Calculated properties

With HSEsol, we obtain for Cu2GaInTe4 (space group I-42m, tetragonal) a formation enthalpy of -0.40 eV per atom.

Calculations on Ga2Mo3O12 (space group R-3, rhombohedral) with r²SCAN yield a cell volume per atom of 16.4 Å³/atom.

Calculations on BNTa (space group P-3m1, trigonal) with r2SCAN+D4 yield a density of 10.01 g/cm3, an E_compound − E_competing phases of 561 meV per atom and an electronic density of states at the Fermi level N(EF) of 0.34 per eV per atom.

With a search for surface states (r2SCAN), we obtain for Ag2Br4Ge (space group Cm, monoclinic) a calculated total in-gap energy width of surface states of 0.10 eV, a calculated extension of filled surface states into the gap from the valence band edge of 0.10 eV and a calculated extent of unoccupied surface states into the band gap of 0.00 eV.

Calculations on LuYAl2O6 (space group Pmc21) with r²SCAN yield a formation enthalpy of -3.63 eV per atom.

Calculations on HfO4Sn (001) (space group P2_12_12, orthorhombic) with r²SCAN yield a surface energy per unit area of 1.52 J/m².

Calculations on Al5GaIn5O18Sc (space group Cm, monoclinic) with r²SCAN yield a calculated VBM–CBM gap of 3.36 eV.

With r²SCAN, we obtain for GdNaO2 (space group I4_1/amd, tetragonal) a formation enthalpy of -2.95 eV per atom.